Calculated properties

r2SCAN gives Na2MnScS4 (P2/m) a first-neighbor distance r(Mn–S) of 2.43 angstrom, a first-neighbor distance r(Sc–S) of 2.55 angstrom and a first-neighbor distance r(Na–S) of 2.79 angstrom.
r2SCAN predicts that orthorhombic Ga$_{2}$Cu$_{3}$Ti$_{3}$ (#47) has an interband part of Im ε(ω) at a photon energy of 3 eV of 11 and an interband part of Im ε(ω) at a photon energy of 5 eV of 11.
HSE06 predicts that monoclinic C$_{12}$H$_{19}$Cl$_{3}$O$_{2}$ (#4) has a computed E$_{g}$ (direct) of 6.00 eV and a computed band gap in the presence of spin-orbit coupling of 5.98 eV.
r2SCAN+U gives Ca2TaMoO6 (P21/c) an electron occupation of the 4d subshell per molybdenum atom of 4.1, an occupied Mo 4d band centre relative to the VBM of -2.95 eV, an electron occupation of the 5d subshell per tantalum atom of 2.4, an occupied Ta 5d band centre relative to the VBM of -5.22 eV, an electron occupation of the 2p subshell per oxygen atom of 5.1 and an occupied O 2p band centre relative to the VBM of -3.79 eV.
r2SCAN+rVV10 gives tetragonal SnLa$_{2}$SrO (#123) an interband part of Im ε(ω) at a photon energy of 0.5 eV of 32, an interband part of Im ε(ω) at a photon energy of 0.75 eV of 27, an interband part of Im ε(ω) at a photon energy of 1 eV of 16, an interband part of Im ε(ω) at a photon energy of 1.25 eV of 11, an interband part of Im ε(ω) at a photon energy of 1.5 eV of 7.6 and an interband part of Im ε(ω) at a photon energy of 2 eV of 11.
r2SCAN predicts that Y3Ir (Cmcm) has a magnetisation μ$_{0M}$ of 0.036 T and an electron spin polarisation at ε$_{F}$ of 9 %.
r2SCAN+rVV10 gives RbCuIn2Br8 (R-3) a first-neighbor distance r(In–Br) of 2.53 angstrom, a first-neighbor distance r(Cu–Br) of 2.65 angstrom and a first-neighbor distance r(Rb–Br) of 3.86 angstrom.
r2SCAN+U predicts that monoclinic NpHg$_{3}$Se$_{2}$Cl$_{6}$ (#12) has a computed E$_{g}$ (direct) of 2.07 eV and a computed band gap in the presence of spin-orbit coupling of 1.93 eV.